Computed values

## aqueous Si–Sn oxidation reaction between H2O2 and the SiF3–SnH3 molecular cluster model of SiGeSn, 3 more waters included explicitly, 1 mol dm⁻³ etchant, oxidation proceeds stepwise
ωB97M-V/C-PCM//B3LYP-D4 results
remark: this method missed its lab check; the change with temperature is unreliable
log10 of the Eyring rate constant per bond (s⁻¹) at 80 °C and 1 M etchant: -0.2

## 7.6×10²⁰ cm⁻³ Ga-doped SiC (polytype 3C, F-43m, C-site dopant fraction 1.56%), without spin-orbit coupling, periodic arrangement of neutral dopant atoms, undoped bulk r2SCAN cell dimensions
TASK on r²SCAN geometries results
remark: not checked against measurements
impurity scattering potential for holes (rms matrix element times cell volume) at q = 0.62 Å⁻¹ and 0.14 eV from the valence band edge: 25 eV Å³

## the gas-phase dissociation TiMeCl⁻ → TiCl + CH3⁻
ωB97M-V//ωB97X-D3(BJ) results
remark: not checked against measurements; a ground state's spin is unsure
0 K dissociation energy: 3.67 eV

## α-cristobalite SiO2(101) slab bearing 4.9 single silanols (≡Si-OH) per square nanometer of surface, band of the rock of CH3 bonded to C (mixed with the antisymmetric N-C stretch of CH3 bonded to N; the highest in wavenumber of 4 such; one mode per cell) at the reacting site after the step O-H* + Mo(NtBu)2(NMe2)2 → O-Mo(NtBu)2(NMe2)* + HNMe2, computational cell 1.6 nm² in area
r²SCAN+rVV10 results
remark: such values missed their lab check in r2SCAN+rVV10; the product may have lower forms
band position (harmonic approximation): 1176 cm-1

## gaseous nitric acid (HNO3), N atom (bonded to 3 O), free gas-phase molecule
r²SCAN+rVV10 results
smallest bonded N–O distance: 1.19 Å
longest N–O bond length: 1.42 Å

## TiAl3 (space group No. 139), H_i, D0₂₂ phase
r²SCAN + defect scattering theory results
remark: not checked against measurements
Tr(Δρ0)/(3c) (c → 0): 1.26 μΩ cm per at.%
dρ_0,a/dc (c → 0): 0.977 μΩ cm per at.%
dilute-limit defect resistivity per at.% for current along c: 1.81 μΩ cm per at.%

## α-Al2O3 (space group R-3c), vacancy of Al, charge +2, spin 3/2, about C1 symmetry, nucleus: Al with 6 O at 1.82 to 2.00 Å, 3.49 Å from the atom with the most spin
HSE06 results
remark: a lower, rearranged state exists; the state is in doubt; the isotropic part lacks core polarization
principal ²⁷Al hyperfine coupling of smallest magnitude: -8.21 MHz
intermediate-magnitude principal value of the ²⁷Al hyperfine tensor: -9.52 MHz
²⁷Al principal hyperfine constant Aii (largest in magnitude): -9.58 MHz

## polar orthorhombic (Pca21) ZrO2 with Ca on 3.12% of the cation sites and compensating vacancies on 1.56% of the O sites, clamped to the polar phase's (111) plane at -3% biaxial strain, in its own lowest orientation, one quasi-random Zr31CaO63 cell
PBEsol results
remark: not checked against measurements
pseudocubic lattice parameter, shortest axis: 5.020 Å
middle pseudocubic lattice parameter: 5.041 Å
longest cell edge in the pseudocubic setting: 5.193 Å

## Si(100)-(2×1), with one OH and one H on each dimer, and every OH on the same side of the row, etch step (*Si)2(*SiH)Si(OH) + H2O(g) → (*Si)(*SiH)Si(OH)2 + *SiH (H2O breaking the Si-Si back bond), 1.18 nm² cell
r²SCAN+rVV10 results
remark: not checked against measurements
ΔE_ads before reaction (negative if bound): -0.70 eV
product energy with respect to the separated reactants: -0.61 eV

## a single Cu adatom on bare GaN(10-10), unreacted with the surface
PBEsol results
remark: the same calculation in r2SCAN+rVV10 missed its lab check
energy gain on adsorption of an isolated atom, E(slab) + E(free atom) − E(adatom/slab): 2.39 eV

## gas-phase reaction BMe2(CF3) → BMe2 + CF3
ωB97M(2)//PBE0-D3(BJ) results
remark: not checked against measurements
bond dissociation enthalpy at 298 K: 446.8 kJ/mol

## bcc Mo Σ3 (111)[1-10] symmetric tilt grain boundary containing Mg solute, A = 0.69 nm² per solute
RPBE results
remark: only its sign in r2SCAN was checked against measurements
Rice-Wang change in cleavage work per impurity atom (negative when embrittling), impurity at its minimum-energy site on either cleaved surface: -1.06 eV